Simulation summary

With LDA+U, we obtain for a Pt-on-Zn substitution (Pt_Zn) in chalcopyrite-type P2SiZn (25% Pt) a maximum local spin moment of 0.023 Bohr magnetons.

With DFT-r2SCAN, we obtain for monoclinic CdHgSe3Zn (010) [Cm, #8] (8.4 Å film) a surface energy σ of 0.29 J/m2.

Calculations on a neutral Mo antisite on the Zr site (Mo_Zr) in trigonal MoSeTe3Zr [P3m1, #156] (24-atom cell) with DFT (LDA) yield a DOS near E_F (about ±0.4 eV) of 0.439 states/eV per atom.

With WC, we obtain for triclinic BaCuO4 [P-1, #2] a volume of 14.1 Å³ per atom.

Calculations on a neutral Se antisite on the Hg site (Se_Hg) (site 4 of 5) in triclinic CdHg5SeTe5 [P1, #1] (24-atom cell, from the pure elements) with DFT-HSE06 (remark: doubtful: it includes the strain energy of another functional's geometry) yield an E_f of 1.79 eV.

With r2SCAN+D3(BJ)-ATM+SOC, we obtain for trigonal Cu2Pt (10-10) [P-3m1, #164] (6.9 Å film) a DOS near E_F (about ±0.2 eV) of 0.550 states/eV per atom.

With DFT-HSE06, we obtain for tetragonal Mg2O3Zn (100) [P4/nmm, #129] (9.0 Å film) an ionization energy of 5.41 eV.

With DFT (LDA), we obtain for tetragonal AsGa (100) [P42/mnm, #136] (13.8 Å film) an ionization energy of 5.09 eV. Experimentally, AsGa (F-43m) has an ionisation energy of 5.23 eV ((100) face, c(4x4) reconstructed surface, UPS).

Calculations on a neutral Ni vacancy (14-fold site) in RuPt2Ni2Al5 [P4mm] (40-atom cell) with DFT-PBEsol yield a DOS near E_F (about ±0.4 eV) of 0.398 states/eV per atom.

With PET-OMAD-S (machine-learned potential), we obtain for a neutral Ta-on-Pt antisite in Ta4Pt [I4/m] (25-atom cell, Ta-rich) an E_f of -0.17 eV.

With DFT-HSE06, we obtain for In substituting for Mg (site 1 of 3) in Mg5YAg6 [P2/m] (20% In) a DOS near E_F (about ±0.4 eV) of 0.228 states/eV per atom.

With r2SCAN+D3(BJ)-ATM, we obtain for the (11-20) surface of ZrCuGa [P-6m2] (8.3 Å film) (remark: doubtful: the cells may differ in a second way, such as a distortion that only some of them made, so their differences needn't come from the stated change) a DOS near E_F (about ±0.2 eV) of 0.789 states/eV per atom.

With DFT-r2SCAN, we obtain for a neutral Hf vacancy defect (v_Hf) in tetragonal CHf4N4Ti [I4/m, #87] (30-atom cell, from the pure elements) an E_f of 2.69 eV.

Calculations on tetragonal Cu2Sc2Zn (100) [P4/mbm, #127] (10.5 Å film) with WC (remark: doubtful: it includes the strain energy of another functional's geometry) yield a surface energy σ of 1.56 J/m2.

Calculations on orthorhombic Bi2OSr3 [Cmcm, #63] with DFT-PBEsol yield a volume of 30.0 Å³ per atom.

Calculations on a neutral As antisite on the Al site (As_Al) (site 4 of 7) in rhombohedral Al7AsP6 [R3m, #160] (56-atom cell) with DFT-PBEsol (remark: doubtful) yield a total magnetic moment per cell of 0.201 Bohr magnetons and a maximum local spin moment of 0.028 Bohr magnetons.

Calculations on rhombohedral Co3Cu4 (11-20) [R3m, #160] (3.7 Å film) with r2SCAN+rVV10 (remark: doubtful) yield a spin polarization near the Fermi level of -47.23 %.

With MS-PBEl, we obtain for tetragonal N5NbY4 (110) [I4, #79] (15.8 Å film) a DOS near E_F (about ±0.2 eV) of 0.337 states/eV per atom.

Calculations on a neutral Zn vacancy defect (v_Zn) (7-fold site) in orthorhombic MgSr4Zn3 [Pmm2, #25] (32-atom cell) with DFT-r2SCAN yield a DOS near E_F (about ±0.4 eV) of 0.850 states/eV per atom.

Calculations on the (010) surface of CsK4H5 [C2/m] (8.1 Å film) with DFT-HSE06 yield a computed band gap of 3.22 eV.

With DFT-r2SCAN, we obtain for a La-on-Y substitution (La_Y) in orthorhombic CGeRu2Y [Cmcm, #63] (25% La) an a-axis lattice constant of 3.912 Å, a b lattice parameter of 11.11 Å, a cell parameter along the c axis of 7.277 Å, an average of the 4 shortest interatomic distances from the doping site of 2.797 Å and an atomic volume change ΔΩ/Ω_0 of 1.696 %.

With DFT (LDA), we obtain for the (10-11) surface of HgAs2 [P-3m1] (11.1 Å film) (remark: doubtful: it includes the strain energy of another functional's geometry) a surface energy σ of 0.70 J/m2.

With DFT-HSE06, we obtain for a neutral Ge vacancy defect (v_Ge) in tetragonal CaGe2Rh2 [I4/mmm, #139] (25-atom cell) a DOS near E_F (about ±0.4 eV) of 0.330 states/eV per atom.

With MS0, we obtain for a Ta-on-Hf substitution (Ta_Hf) (8-fold site) in hexagonal Hf5In3 [P63/mcm, #193] (1 in 20) (remark: doubtful: it includes the strain energy of another functional's geometry) a substitutional energy of 0.41 eV.